Simulation summary

Calculations on ScGaO3 (Cm) (-2.4% (010) biaxial strain) with LDA (remark: doubtful) yield a hole effective mass mh* harmonically averaged over directions of 1.975 m₀.
With r2SCAN, we obtain for RbKBrI (P4/mmm) (+3.6% (001) biaxial strain, out-of-plane dimension fixed) a hole effective mass mh* harmonically averaged over directions of 1.540 m₀.
With PBEsol, we obtain for LuNbO4 (Cmmm) (at 1.5 GPa) a hole effective mass mh* harmonically averaged over directions of 2.097 m₀.
Calculations on Ge2As2Te5 (P-3m1) (+2.4% (0001) biaxial strain, out-of-plane dimension fixed) with rVV10 (remark: doubtful: the gap is so narrow that the bands may be inverted) yield a hole effective mass mh* harmonically averaged over directions of 0.191 m₀.
Calculations on ScBN2 (P3m1) (on the lattice of AlBN2) with r2SCAN yield a hole effective mass mh* harmonically averaged over directions of 1.015 m₀.
With rSCAN, we obtain for Li2GeS3 (Cmc21) a hole effective mass mh* harmonically averaged over directions of 0.718 m₀.
With PBEsol, we obtain for GaAlAs2 (Cm) (+1% (001) biaxial strain) a hole effective mass mh* harmonically averaged over directions of 0.168 m₀, an E(ε) − E(0) of 1.791 meV/atom and an average in-plane stress (tensile positive) of 1.254 GPa.
Calculations on MgGeSn2O6 (R3) with PBE+U yield a hole effective mass mh* harmonically averaged over directions of 1.912 m₀.
Calculations on Ga2PAs (Pmn21) (+1% biaxial strain in the (001) plane) with LDA+SOC yield a hole effective mass mh* harmonically averaged over directions of 0.119 m₀.
With PBE+D3(BJ), we obtain for Ga2TeSe (P-6m2) (-3% (0001) biaxial strain, out-of-plane dimension fixed) a hole effective mass mh* harmonically averaged over directions of 0.236 m₀, an E(ε) − E(0) of 17.58 meV/atom and an average in-plane stress (tensile positive) of -3.526 GPa.
Calculations on Pb2SSe (P-4m2) with PBE (remark: doubtful) yield a hole effective mass mh* harmonically averaged over directions of 0.575 m₀.
With LDA, we obtain for Cd3SeTe2 (Imm2) a hole effective mass mh* harmonically averaged over directions of 0.128 m₀.
As measured, SiC (F-43m) has a hole mass of 0.45 m_e (3C). With PBE+D3(BJ), we obtain for 3C-SiC (F-43m) a hole effective mass mh* harmonically averaged over directions of 0.496 m₀.
Calculations on Zr3SiO8 (P4/mmm) with r2SCAN yield a hole effective mass mh* harmonically averaged over directions of 1.054 m₀.
Calculations on Sc2InGaS6 (Cm) (+2% biaxial strain in the (001) plane) with PBEsol yield a hole effective mass mh* harmonically averaged over directions of 0.717 m₀, an E(ε) − E(0) of 4.149 meV/atom and an average in-plane stress (tensile positive) of 1.620 GPa.
Calculations on rhombohedral aluminum carbide (R-3m) with WC yield a hole effective mass mh* harmonically averaged over directions of 0.711 m₀.